Computed values

Zn4N (Pm-3m) / LDA / density of states within about 0.4 eV of the Fermi level: 0.328 states/eV per atom
LiMg3Zn6Al2 (R3m) / PBEsol / density of states within about 0.4 eV of the Fermi level: 0.289 states/eV per atom / shear modulus (Hill average): 28.67 GPa / Young's modulus (Hill average): 75.23 GPa / highest zone-centre vibration of the computed cell: 363.4 cm⁻¹ / energy of mixing from Mg2Zn3Al and Li2Zn3Al in the R-3m structure: -8.836 meV/atom / Poisson's ratio (Hill average): 0.312
Ba2TaNbO6 (Fm-3m) / HSE06 / density of states within about 0.4 eV of the Fermi level: 0.218 states/eV per atom
Co4Mn3Fe (Im-3m) / PBEsol / density of states within about 0.4 eV of the Fermi level: 0.796 states/eV per atom / spin polarisation near the Fermi level: 57.64 % / shear modulus (Hill average): 114.4 GPa / Young's modulus (Hill average): 293.0 GPa / highest zone-centre vibration of the computed cell: 321.4 cm⁻¹ / largest spin moment on one atom: 2.845 μB
Cs2BiF6 (P-3m1) / r2SCAN+D3(BJ) (remark: doubtful: the average over energy may be far from the value at the Fermi level itself, and can even change the other way) / density of states within about 0.4 eV of the Fermi level: 0.305 states/eV per atom
Co4HfGa3 (Im-3m) / PBEsol / density of states within about 0.4 eV of the Fermi level: 0.659 states/eV per atom / spin polarisation near the Fermi level: 7.71 % / shear modulus (Hill average): 63.53 GPa / Young's modulus (Hill average): 171.2 GPa / highest zone-centre vibration of the computed cell: 267.3 cm⁻¹ / largest spin moment on one atom: 0.245 μB
TiIr (Cmmm) / PBEsol / density of states within about 0.4 eV of the Fermi level: 0.768 states/eV per atom / shear modulus (Hill average): 81.71 GPa / Young's modulus (Hill average): 220.7 GPa / Drude plasma energy (mean over directions): 4.669 eV / resistivity times mean free path, ρλ (mean over directions): 9.755 10⁻¹⁶ Ω m² / Poisson's ratio (Hill average): 0.351
Sn3VS7Te (P3m1), on the lattice of Sn3ZrS7Te / r2SCAN+D3(BJ) / density of states within about 0.4 eV of the Fermi level: 0.191 states/eV per atom / spin polarisation near the Fermi level: 67.76 % / largest spin moment on one atom: 1.537 μB